NaSSeTl (No. 24) by TASK => computed energy gap 1.93 eV
Cl2F4Rb2Zr (No. 12) by HSE => computed energy gap 6.74 eV
Ga3Mg2Ni (No. 25) by HSE => computed energy gap 0.00 eV
AgAu2KSe2 (No. 12) by HISS => computed energy gap 2.11 eV
Nb2PdS4Se2 (No. 12), [010] axis strained uniaxially by +1% by HSE12s => computed energy gap 0.00 eV
AlLiO8Se2 (No. 12) by GGA-PBEsol => computed energy gap 3.05 eV
Cs2GeP2 (Ibam), -2.4% biaxial strain in the (100) plane by HSEsol+SOC => computed energy gap 1.85 eV
AsGa4NP2 (No. 160), pressurized to 6 GPa by SCAN => computed energy gap 0.00 eV
Ag2Si2Sr (No. 139) by WC => computed energy gap 0.00 eV
CaN2Zr (No. 166), +1% (0001) biaxial strain, out-of-plane dimension fixed by GGA-PBEsol => computed energy gap 0.42 eV
Y2AgC (R-3m) by mBEEF => computed energy gap 0.00 eV
InAl2N3 (I-4m2), +3% uniaxial strain along [110], other dimensions held by HSE => computed energy gap 2.73 eV